First-principles data

formula; space group; method; result
hexagonal K2Be2PAs; P-6m2; GGA-PBEsol; "C13 9.20 GPa; C33 71.46 GPa; C44 20.85 GPa; Poisson's ratio (Hill) 0.197; isotropic aggregate VP 5.883 km/s; transverse wave speed cT in a polycrystalline solid 3.613 km/s"
InSiCN; P3m1; GGA-PBEsol; "C13 80.29 GPa; C33 421.9 GPa; C44 72.61 GPa; Poisson's ratio (Hill) 0.259; theoretical Vickers hardness (Hv, empirical model) 14.91 GPa; isotropic aggregate VP 7.369 km/s"